Computed values

| Compound | Space group | Case | Method | Result |
|---|---|---|---|---|
| Co1 Pd2 Sc3 | P4/mmm | - | r²SCAN | density of states within about 0.4 eV of the Fermi level 0.539 states/eV per atom; spin polarisation near the Fermi level 10.33 %; largest spin moment on one atom 1.453 μB |
| MnCoP6 | C2/m | neutral P interstitial, 32-atom cell, from the pure elements | PBEsol | formation energy -0.28 eV |